Within CHGNet 0.3.0 (machine-learned potential), LuI3O9 (space group P21/c, #14) is found to have an average volume per atom of 16.0 Å³ per atom.

MnAlB (space group C2/m, #12) was studied in PBEsol, where its average volume per atom equals 10.2 Å³ per atom.

Within BLYP, potassium cyanide (space group R3m, #160) is found to have an average volume per atom of 21.1 Å³ per atom.

Within PET-OMat-S+D3(BJ) (machine-learned potential), Zn2MoO4 (space group C2/c, #15) is found to have an average volume per atom of 13.5 Å³ per atom.